| Formula | Symmetry | Case | Theory | Remark | Substitution energy [eV] |
|---|---|---|---|---|---|
| GaAl4NAs4 | Cm | Te substituting for As (site 1 of 4), substitution level 1/20 | PET-MAD-S 1.6 (machine-learned potential) | - | 0.31 |
| Cr2AlC MAX phase | P63/mmc | Re substituting for Al, substitution level 1/8 | PET-OMat-S (machine-learned potential) | - | 0.99 |
| Rb6HgS4 | P63mc | Br substituting for S (8-fold site), substitution level 1/16 | LDA | doubtful: it includes the strain energy of another functional's geometry | -0.13 |
| wurtzstannite Cu2ZnGeS4 | - | Bi substituting for S (site 1 of 3), substitution level 1/16 | MACE-MPA-0 (machine-learned potential) | - | 1.98 |
| CoPtNi2 | P4mm | Al substituting for Pt, substitution level 1/8 | SevenNet-l3i5 (machine-learned potential) | - | -1.54 |
| Ta3W3Mo | Cm | Nb substituting for W (site 1 of 3), 1 in 12 | LDA | doubtful: it includes the strain energy of another functional's geometry | 0.04 |
| Ge3Si | R-3 | As substituting for Si, 1 in 16 | SevenNet-l3i5 (machine-learned potential) | - | -0.15 |
| Ti3CuAl2 | P2/m | Mn substituting for Cu, 1 in 4 | HSE06 | - | 1.54 |
| Ni2AuGa | P4/mmm | Pb substituting for Ga, substitution level 1/8 | r²SCAN+SOC | doubtful: it includes the strain energy of another functional's geometry | 1.73 |
| Cd2Hg2STe3 | Pmm2 | P substituting for Te (site 1 of 3), substitution level 1/12 | r2SCAN | - | 1.31 |
| Cd5ZnS2Te4 | P1 | I substituting for Te (site 3 of 4), substitution level 1/8 | r²SCAN+rVV10+SOC | doubtful: it includes the strain energy of another functional's geometry | 0.74 |
| Co2Al5 | P63/mmc | Pd substituting for Al (next to 6 Al and 6 Co), substitution level 1/20 | HSE06 | - | 0.41 |
| MgV2O4 | I41/amd | Hf substituting for V, 1 in 8 | PBEsol | doubtful | -2.30 |
| Hf3Cu4Si2 | P-62m | Co substituting for Cu (12-fold site), substitution level 1/12 | PBEsol | - | -0.23 |
| Ca3Ni2Zn2Sb4 | P-3m1 | Hg substituting for Zn, substitution level 1/6 | r²SCAN+SOC | doubtful: it includes the strain energy of another functional's geometry | 0.55 |
| AlN | Fm-3m | Ag substituting for Al, substitution level 1/27 | PET-OMat-S (machine-learned potential) | - | 8.02 |
| NiAs-type AlAs | - | Mg substituting for Al, substitution level 1/18 | PBEsol | - | -0.15 |
| LiHFeAsO5 | P-1 | Br substituting for O (site 4 of 5), substitution level 1/20 | PBEsol | not the ground state | 2.44 |
| zinc-blende CdS | F-43m | Gd substituting for Cd, substitution level 1/16 | PBEsol | - | -1.97 |
| CdSnPAs | P1 | S substituting for P, substitution level 1/10 | HSE06 | doubtful: it includes the strain energy of another functional's geometry | 0.05 |
| gamma2-Mn5Al8 | R3m | Co substituting for Mn (next to 6 Al and 6 Mn), 1 in 10 | MACE-MPA-0 (machine-learned potential) | - | -0.12 |
| In4Ga3AlSb8 | Cm | Si substituting for Ga (site 2 of 3), 1 in 6 | LDA | doubtful: it includes the strain energy of another functional's geometry | 1.18 |
| CaF2-type PtAl2 | - | Bi substituting for Al, substitution level 1/16 | SevenNet-l3i5 (machine-learned potential) | - | 1.31 |
| TaMoS3Se | Cm | F substituting for S (site 1 of 3), substitution level 1/18 | PET-MAD-S 1.6 (machine-learned potential) | doubtful: it includes the strain energy of another functional's geometry | -1.99 |